r²SCAN+rVV10 gives a Cl atom (bonded to 4 Cu of the surface) of adsorbed atomic Cl on bare Cu(100) (coverage 0.99 per nm²) a distance from adsorbate Cl to the bonded surface Cu atom of 2.45 Å and a height relative to the topmost heavy atom of the surface before adsorption of 1.7 Å.